{"formula": "amorphous InZnO_x (In/Zn = 1/3)", "case": "Zn atom (neighbours O at 2.08, 2.09, 2.12, 2.12 and 2.18 Å; H at 1.89 Å; nearest metal Zn at 2.82 Å; 1.89 Å from the defect) at interstitial H (charge 0; as H on metal; nearest metals Zn at 1.9 Å, Zn at 2.2 Å, Zn at 2.7 Å, Zn at 2.7 Å and Zn at 2.9 Å)", "xc": "r2SCAN", "remark": "a learned potential made the glass; this form is never the stable one in HSE06", "net s spin on the atom (in its PAW sphere) [electrons]": -0.006, "net p spin on the atom (in its PAW sphere) [electrons]": 0.003, "net d spin on the atom (in its PAW sphere) [electrons]": 0.034}
{"formula": "Mo2C", "sg": "Pbcn", "case": "vacancy-mediated W diffusion, on Mo's site, paired with a vacancy of Mo, axes a < c < b", "xc": "r2SCAN", "remark": "not checked against measurements", "solute-vacancy binding energy (positive if they attract) [eV]": 0.05}
{"formula": "Si(001)-(2×1):H with one As atom immediately below the reaction site, which is itself not part of the H coverage", "case": "reaction Cl* + H* → HCl(g) (recombinative desorption) at the two atoms of one dimer (Si-Cl and Si-H), 2.36 nm² cell", "xc": "rev-vdW-DF2//r2SCAN+rVV10", "remark": "not checked against measurements; its electronic state is in doubt", "reaction energy (to the separated products) [eV]": 2.02, "desorption energy of the gaseous product [eV]": 0.16}
{"formula": "hydroxyl-terminated anatase-phase TiO2(001) carrying 4.7 singly coordinated OH groups per nm², after 3.1 OH groups per nm² were each replaced by one Br", "case": "1.28 nm² cell", "xc": "r2SCAN+rVV10", "mean Bader charge before the modification (surface Ti bonded to 1 Br of the added atoms) [e]": 2.32, "mean Bader charge after the modification (surface Ti bonded to 1 Br of the added atoms) [e]": 2.26, "mean length of the intact back bonds to O before the modification (surface Ti bonded to 1 Br of the added atoms) [Å]": 1.920, "mean length of the intact back bonds to O after the modification (surface Ti bonded to 1 Br of the added atoms) [Å]": 1.918}
{"formula": "InGaZnO4 in a low-density amorphous state at 5.24 g/cm³", "case": "In atom (bonded to 5 O; 3.95 Å from the defect) at an O vacancy (charge 0; the missing O was bonded to 2 Ga and 1 Zn; nearest metals Zn at 1.5 Å, Ga at 1.5 Å, Ga at 2.6 Å, In at 3.3 Å and In at 3.8 Å)", "xc": "r2SCAN", "remark": "not checked against measurements; a learned potential made the glass; includes a lasting rearrangement of the glass; with the core hole its sign may differ", "initial-state In 1s binding-energy shift (relative to its element's mean in the defect-free film) [eV]": -0.04, "initial-state In 1s binding-energy shift (relative to the same atom without the defect) [eV]": 0.07}
{"formula": "neon–selenium neutral-atom pair in isolation", "case": "lowest electronic state found, relative to the separate atoms", "xc": "scalar-relativistic Hartree-Fock", "remark": "not checked against measurements", "interaction energy (0.15 Å apart) [eV]": 11268.0, "interaction energy (0.2 Å apart) [eV]": 6532.6, "interaction energy (0.25 Å apart) [eV]": 4174.9, "interaction energy (0.3 Å apart) [eV]": 2743.7, "interaction energy (0.35 Å apart) [eV]": 1864.0, "interaction energy (0.4 Å apart) [eV]": 1305.7}
{"formula": "amorphous In-Ga-Zn oxide (In:Ga:Zn = 5:1:3)", "case": "O atom (bonded to 2 In and 2 Zn; 3.83 Å from the defect) at interstitial H (charge -1; as a hydroxyl; nearest metals Zn at 2.4 Å, Ga at 2.5 Å, In at 2.6 Å, In at 2.7 Å and In at 2.8 Å)", "xc": "r2SCAN", "remark": "such values missed their lab check; a learned potential made the glass; metals trap two of the electrons, and in HSE06 such forms are almost never as stable as charge +1", "quadrupole coupling C_Q of ¹⁷O [MHz]": 1.79, "field-gradient asymmetry η": 0.78}
{"formula": "In-Ga-Zn oxide (amorphous, 2:1:2 metal atomic ratio)", "case": "O atom (of a hydroxyl; neighbours Zn at 1.94 Å (which has 4 O), Ga at 2.14 Å (5 O), In at 2.25 Å (4 O); H at 1.001 Å; 1.0 Å from the defect) at interstitial H (charge -1; as a hydroxyl; nearest metals Zn at 2.4 Å, Ga at 2.5 Å, Ga at 2.6 Å, In at 2.8 Å and Ga at 2.8 Å)", "xc": "r2SCAN ΔSCF", "remark": "a learned potential made the glass; the structure isn't a minimum in HSE06; it may ionize in a larger cell; metals trap two of the electrons, and in HSE06 such forms are almost never as stable as charge +1; includes a lasting rearrangement of the glass; without the cell's charged background, about 0.2 eV higher per unit of positive charge", "core-level O 1s binding-energy shift (relative to its element's mean in the defect-free film) [eV]": 0.79}